Calculated properties

Calculations on Hf2Te3 [R-3] with MS-PBEl yield a DOS near EF (about ±0.2 eV) of 0.423 states/eV per atom.
With BEEF-vdW, we obtain for the (100) surface of VAu3 [P4/nmm] (9.3 Å film) a DOS near EF (about ±0.2 eV) of 0.489 states/eV per atom.
Calculations on C3OTi4 [R-3m] with MS0 yield a DOS near EF (about ±0.2 eV) of 0.391 states/eV per atom.
With DFT-PBEsol, we obtain for Co4PdSc5 [P4/mmm] a DOS near EF (about ±0.2 eV) of 0.619 states/eV per atom.
With DFT-PBEsol, we obtain for the (100) surface of GeSiC [I-4m2] (10.0 Å film) a DOS near EF (about ±0.2 eV) of 0.153 states/eV per atom.
Calculations on the (010) surface of SrY2Ni4Ga2 [C2/m] (4.1 Å film) with DFT-r2SCAN yield a DOS near EF (about ±0.2 eV) of 0.570 states/eV per atom.
Calculations on the (001) facet of OV [P4/nmm] (4.5 Å film) with LDA+SOC yield a DOS near EF (about ±0.2 eV) of 1.076 states/eV per atom and a highest spin moment of any atom of 0.002 Bohr magnetons.
With DFT-r2SCAN, we obtain for V3W5 [P4/mmm] a DOS near EF (about ±0.2 eV) of 0.515 states/eV per atom.